With rev-vdW-DF2, we obtain for TaSeS (P3m1) a heat of formation of -0.9 eV atom⁻¹.

With our DFT code (r2SCAN), we obtain for the Ti–GaAs(110) junction with 2 ML of MgS inserted at the interface an electron SBH of 1.06 eV.

With r2SCAN+rVV10, we obtain for BiScLi (P4/nmm) a heat of formation of -0.6 eV atom⁻¹.

With our DFT code (PBE), we obtain for Au/Si(1 ML)/GaP(110) an electron SBH of 1.53 eV, a log₁₀(midgap DOS) of 14.15 per eV and cm², a work of separation of 2.05 J/m2 and a pinning factor S of 0.047.

With HSE06, with the vacuum from r2SCAN+rVV10, we obtain for the (001) facet of NbS2Cl2 (P-1) an ionization energy I from DFT-HSE06 of 6.17 eV and an E_vac − E_CBM (HSE06, most stable face) of 3.65 eV.

Calculations on a doped AlAs layer (d = 1.04 µm, N = 5·10¹⁵ cm⁻³) with band-to-band tunnelling in the simulated diode, from HSE06-matched PBE bands (remark: an upper limit) yield a log10(J_tunnel) at VBR of -20 A/cm².

With VASP (PBEsol with hybrid band edges), we obtain for Ga-doped Si (10^20.16 cm⁻³) grown at 900 °C a log10 hole carrier concentration (cm-3) of 20.16, a log10 of the compensating charge density in e/cm³ of 17.53, a log₁₀ of the solute saturation concentration in cm⁻³ of 19.47 and a supersaturation of the dopant of 0.333 eV.

Calculations on ZrTlTe2 (R3m) with r2SCAN+rVV10 yield a total magnetic moment per atom of 0.0 μ_B/atom.

Calculations on the (001) facet of RhTh3 (Pnma) with DFT (r2SCAN) yield a surface energy of 1.2 J/m2.

With DFT (r2SCAN), we obtain for ScZnKTe3 (Cmcm) a heat of formation of -1.2 eV atom⁻¹.

Calculations on zinc-doped GaSb with a dopant concentration of 10^18.2 cm⁻³, annealed at 350 °C after growth at 400 °C, an anion share of 0.6 and a hydrogen partial pressure of 10^−3 bar with VASP (PBEsol with hybrid band edges) yield a log10 hole carrier concentration (cm-3) of 18.20, a log10 of the compensating charge density in e/cm³ of 12.55, a log₁₀ of the solute saturation concentration in cm⁻³ of 20.01 and a supersaturation of the dopant of -0.563 eV.

Calculations on TaNi6Sn (Pmm2) with DFT (r2SCAN) yield a heat of formation of -0.2 eV atom⁻¹.

Calculations on Cu2O, doped with 10^18 cm⁻³ Li, grown at 700 °C with anion share 1 with VASP (PBEsol with hybrid band edges) yield an EA − EV of 0.145 eV and a supersaturation of the dopant of -0.488 eV.

With r2SCAN+rVV10, we obtain for RaPTe3 (P2_1/c) a computed bandgap energy of 1.2 eV.

With HSE (33% exact exchange) defect energies in mass action, we obtain for S-doped (10^16.5 cm⁻³) CuI alloyed with 20% CuBr and grown at 350 °C with an anion share of 0.74 a log10 hole carrier concentration (cm-3) of 19.83, a log10 of the compensating charge density in e/cm³ of 14.22, a log₁₀ of the solute saturation concentration in cm⁻³ of 18.16 and a supersaturation of the dopant of -0.205 eV.

With DFT (r2SCAN), we obtain for Os4B5 (P6_3/mmc) a ρ of 15.21 g cm⁻³, an energy relative to competing phases of 10 meV atom⁻¹, a cohesive energy of the solid of 7.31 eV atom⁻¹ and an electronic density of states at the Fermi level N(EF) of 0.18 per eV per atom.